DFT results

IrCo3Ni2 in P3m1 by DFT-PBEsol => elastic constant C13 138.4 GPa, elastic constant C33 429.3 GPa, elastic constant C44 96.79 GPa, largest on-site spin moment 1.764 μ_B, VRH Poisson's ratio 0.293, longitudinal sound velocity vl (polycrystalline) 5.847 km s⁻¹
Ti₄NbGa₃ in #140 by DFT-PBEsol => elastic constant C13 74.09 GPa, elastic constant C33 243.4 GPa, elastic constant C44 45.77 GPa, largest on-site spin moment 0.194 μ_B, VRH Poisson's ratio 0.284, longitudinal sound velocity vl (polycrystalline) 5.992 km s⁻¹
Sc2InSe in R-3m by DFT-PBEsol => elastic constant C13 60.75 GPa, elastic constant C33 120.6 GPa, elastic constant C44 57.08 GPa, VRH Poisson's ratio 0.281, longitudinal sound velocity vl (polycrystalline) 4.844 km s⁻¹, transverse sound velocity vt of the polycrystalline aggregate 2.671 km s⁻¹
SrRuAlO₆ in #149 by DFT-r2SCAN => elastic constant C13 56.49 GPa, elastic constant C33 112.1 GPa, elastic constant C44 37.63 GPa, largest on-site spin moment 0.615 μ_B, VRH Poisson's ratio 0.327, longitudinal sound velocity vl (polycrystalline) 5.919 km s⁻¹
MnCo₃Al₄ in #123 by DFT-PBEsol => elastic constant C13 130.9 GPa, elastic constant C33 244.2 GPa, elastic constant C44 151.0 GPa, largest on-site spin moment 1.958 μ_B, VRH Poisson's ratio 0.239, longitudinal sound velocity vl (polycrystalline) 7.340 km s⁻¹
InVSe₂ in #187 by DFT-PBEsol => elastic constant C13 18.15 GPa, elastic constant C33 111.0 GPa, elastic constant C44 11.30 GPa, VRH Poisson's ratio 0.297, longitudinal sound velocity vl (polycrystalline) 3.758 km s⁻¹, transverse sound velocity vt of the polycrystalline aggregate 2.020 km s⁻¹
Zn₂OS in #122 by DFT-PBEsol => elastic constant C13 93.82 GPa, elastic constant C33 136.8 GPa, elastic constant C44 57.93 GPa, VRH Poisson's ratio 0.345, longitudinal sound velocity vl (polycrystalline) 5.615 km s⁻¹, transverse sound velocity vt of the polycrystalline aggregate 2.731 km s⁻¹
NbFeNiGa in #119 by DFT-PBEsol => elastic constant C13 177.8 GPa, elastic constant C33 294.2 GPa, elastic constant C44 87.30 GPa, VRH Poisson's ratio 0.345, longitudinal sound velocity vl (polycrystalline) 5.903 km s⁻¹, transverse sound velocity vt of the polycrystalline aggregate 2.868 km s⁻¹